formula & case & theory & remark & E_B(Al 2p3/2) − E_B(substrate Al 2p3/2) [eV] & initial-state term of ΔE_B(Al 2p3/2) relative to the substrate line [eV] & relaxation contribution to the Al 2p3/2 chemical shift with respect to the substrate peak [eV] \\
\hline
clean α-Al2O3(0001) surface & surface Al atom (bonded to 3 O, and to Ru of the adsorbate; 0.5 Å above the adsorbate-free surface's top heavy atom) beside intact adsorbed RuCp2, coverage 0.73 × 10¹⁴ cm⁻² & r²SCAN ΔSCF on r²SCAN+rVV10 geometries & its lab check passed, but had no case like this & -0.46 & -0.27 & -0.19 \\